At the DFT-LDA level, InGa2SbAs2 in P3m1 shows an E_f of -0.20 eV atom⁻¹.

According to SevenNet-l3i5 (machine-learned potential), CaCu5-type LaCu5 in P6/mmm has an E_f of -0.17 eV atom⁻¹. Experiment gives LaCu5 (P6/mmm) a formation enthalpy of -75.7 kJ/mol, or -0.131 eV/atom (298 K).

According to DFT (PBE), MnFePtNi9 in P3m1 (remark: doubtful: it includes the strain energy of another functional's geometry) has an E_f of -0.07 eV atom⁻¹.

According to DFT-LDA, TaMoSSe3 in P3m1 (remark: doubtful: it includes the strain energy of another functional's geometry) has an E_f of -0.84 eV atom⁻¹.

According to DFT (PBEsol), Hf4Zr3Sn in Pmm2 has an E_f of -0.11 eV atom⁻¹.

According to DFT (PBE), D022 TaAl3 has an E_f of -0.33 eV atom⁻¹. When TaAl3 (I4/mmm) is measured, the formation enthalpy is -26.1 kcal/mol (298 K).

At the PW91 level, LaPd2Si in R-3m shows an E_f of -0.82 eV atom⁻¹.

According to DFT (r2SCAN), Au12Sn3Sb in Pmm2 has an E_f of 0.01 eV atom⁻¹.

At the DFT (PBE) level, ZrHfO4 in P21/m shows an E_f of -3.50 eV atom⁻¹.

According to DFT (PBE), monoclinic NiP2 in C2/c (remark: doubtful: it includes the strain energy of another functional's geometry) has an E_f of -0.38 eV atom⁻¹. When it is measured, the formation enthalpy is -129.3 kJ/mol (298 K, relative to white phosphorus).

At the DFT (PBEsol) level, Ti3Ir3Ge2Si in P3 shows an E_f of -0.82 eV atom⁻¹.

At the PET-OMAD-S (machine-learned potential) level, W3Mo5N8 in C2/m (remark: doubtful: the cells may differ in a second way, such as a distortion that only some of them made, so their differences needn't come from the stated change) shows an E_f of -0.54 eV atom⁻¹.

At the PET-OMAD-S (machine-learned potential) level, HfNb3 in P-6m2 shows an E_f of 0.29 eV atom⁻¹.

At the DFT (PBEsol) level, La2FeAlO6 in R-3 shows an E_f of -2.94 eV atom⁻¹.

According to SCAN, ScPt3B in Pm-3m has an E_f of -0.76 eV atom⁻¹.

At the optB86b-vdW level, FePtPdNi in Pmmm shows an E_f of -0.12 eV atom⁻¹.

At the MS2 level, SnGeSi6 in Cm (Cm chemical order, 50% hetero-pairs) (remark: doubtful: it includes the strain energy of another functional's geometry) shows an E_f of 0.11 eV atom⁻¹.

According to PBE+D3(BJ), In4Se3S in P3m1 (P3m1 chemical order, 0% hetero-pairs) has an E_f of -0.51 eV atom⁻¹.

At the DFT (r2SCAN) level, Ta3Hf2N5 in Amm2 shows an E_f of -1.36 eV atom⁻¹.

According to DFT (r2SCAN), HfTiTaN3 in P-3m1 (P-3m1 chemical order, 0% hetero-pairs) has an E_f of -1.59 eV atom⁻¹.

According to DFT-LDA, MgCuPBr in P4/mmm has an E_f of -0.35 eV atom⁻¹.

According to DFT (PBEsol), Hf3TiCN3 in I4mm has an E_f of -1.92 eV atom⁻¹.

According to PET-OMat-S (machine-learned potential), LiSrTiH6 in F-43m has an E_f of -0.22 eV atom⁻¹.

At the r²SCAN+rVV10 level, PdPtSi2 in P21/m (remark: doubtful: it includes the strain energy of another functional's geometry) shows an E_f of -0.61 eV atom⁻¹.